[HSE06+SOC] In0.75Al0.25As0.625P0.375/indium phosphide heterostructure, pseudomorphic on InP(110): conduction band offset ΔE_c (positive if lower in In0.75Al0.25As0.625P0.375) = -0.057 eV, valence band offset ΔE_v (positive if lower in InP) = 0.202 eV, calculated band gap E_g of In0.75Al0.25As0.625P0.375 = 1.239 eV, calculated band gap E_g of InP = 1.384 eV
[r2SCAN+rVV10 with HSE06 band edges] Fm-3m Cs2PtCl6(110) on Pnma Sb2Se3(100): valence band offset ΔE_v (positive if lower in Sb2Se3) = -2.25 eV, conduction band offset ΔE_c (positive if lower in Sb2Se3) = -0.44 eV
[r2SCAN+rVV10] Pm-3m PrMg(110) on P21/m In6S7(101) (remark: this method failed a lab check: work of separation): separation work = 1.83 J/m^2
[r2SCAN+rVV10] Nb2Se (100) (C2/m) deposited on tantalum borate (110) (I4_1/amd): smallest cross-interface atomic separation = 2.11 Å, interfacial dipole energy = -1.28 eV
[r2SCAN+rVV10] copper aluminum diselenide (101) (I-42d) deposited on silver gallium sulfide (101) (I-42d), fit 3: separation work = 0.60 J/m^2, min. cross-interface atomic distance = 2.17 Å, dipole at the interface = -0.03 eV
[r2SCAN+rVV10] germanium telluride (11-20) (R3m) deposited on copper indium telluride (001) (I-42d): separation work = 0.48 J/m^2, smallest cross-interface atomic separation = 2.70 Å, interfacial dipole energy = -0.54 eV
[r2SCAN+rVV10 with HSE06 band edges] F-43m CdS(110) on R-3m CuAlO2(01-12): valence band offset ΔE_v (positive if lower in CuAlO2) = -0.42 eV, conduction band offset ΔE_c (positive if lower in CuAlO2) = -1.80 eV
[r2SCAN+rVV10 with HSE06 band edges] Ti-terminated lead titanate (100) (tetragonal perovskite type) covered by rhodium (001): Schottky barrier to the conduction band = 1.18 eV
[r2SCAN] Ni2B on Ge(111): interfacial energy σ = 0.66 J/m^2
[r2SCAN+rVV10 with HSE06 band edges] sodium chloride (110) (rock salt type) covered by iridium (111): Schottky barrier to the conduction band = 3.11 eV
[r2SCAN] Te-doped NiGe(101)/Ge(111) interface (Te on Ge site), at a coverage of 0.9 × 10¹⁴ atoms cm⁻² (remark: an idealized interface; this method failed its lab check): change in n-type Schottky barrier height (doped − undoped) = -0.04 eV
[r2SCAN with HSE06's opening] amorphous SiO2/predominantly crystalline HfO2 with an oxide layer of 75% strontium and 25% titanium (remark: a learned potential made the glass): calculated bandgap (slab calculation) = 4.479 eV
[r2SCAN+rVV10 with HSE06 band edges] lanthanum aluminate (11-20) (R-3c)/zinc telluride (110) (F-43m): valence band offset ΔE_v (positive if lower in ZnTe) = -3.03 eV, conduction band offset ΔE_c (positive if lower in ZnTe) = 0.18 eV
[r2SCAN+rVV10] Pnma Ni3B(010) on Fm-3m Al(111): separation work = 4.58 J/m^2, smallest cross-interface atomic separation = 2.22 Å, contact potential difference = 0.79 eV
[r2SCAN+rVV10 with HSE06 band edges] tungsten diselenide (0001) (P6_3/mmc)/barium titanate (100) (P4mm): valence band offset ΔE_v (positive if lower in BaTiO3) = 1.96 eV, conduction band offset ΔE_c (positive if lower in BaTiO3) = 0.09 eV
[r2SCAN with hybrid band edges] a-Al2O3 deposited on gallium arsenide (001) (remark: a learned potential made the glass; this method failed its lab check): valence band offset (barrier for holes) = 3.61 eV, CBM of Al2O3 above the VBM of GaAs = 3.51 eV [experiment: the interface of GaAs with Al2O3: valence band offset = 3.67 eV (GaAs's edge is the higher, film, HR-XPS core-level)]
[r2SCAN+rVV10] titanium dioxide (100) (rutile structure) covered by titanium nitride (001): equilibrium interface separation d_eq = 2.06 Å
[r2SCAN] rhenium/gallium phosphide (001) interface: interfacial energy σ = 1.25 J/m^2
[r2SCAN+rVV10] osmium (10-10) (P6_3/mmc) deposited on lanthanum oxide (01-11) (P-3m1) (remark: this method failed a lab check: work of separation): separation work = 1.56 J/m^2
[r2SCAN with HSE06 band edges] rhodium dioxide/zinc oxide (000-1) interface (remark: this method failed its lab check): Schottky barrier to the conduction band = -0.01 eV, Schottky barrier to the valence band = 2.51 eV
[r2SCAN+rVV10 with HSE06 band edges] SrZrN2 (10-14) (R-3m)/indium monoselenide (0001) (R3m): valence band offset ΔE_v (positive if lower in InSe) = 0.99 eV, conduction band offset ΔE_c (positive if lower in InSe) = 1.01 eV
[r2SCAN+rVV10] SrCuAs (10-10) (P6_3/mmc) deposited on praseodymium oxychloride (001) (P4/nmm): separation work = 0.58 J/m^2, smallest cross-interface atomic separation = 2.59 Å, interfacial dipole energy = 0.09 eV
[r2SCAN with HSE06 band edges] NbCrN/InGaP2 (110) interface (remark: this method failed its lab check): Schottky barrier to the conduction band = 0.63 eV, Schottky barrier to the valence band = 1.11 eV
[r2SCAN with HSE06 band edges] scandium phosphide/zinc oxide (10-10) interface (remark: this method failed its lab check): Schottky barrier to the conduction band = -0.17 eV, Schottky barrier to the valence band = 2.67 eV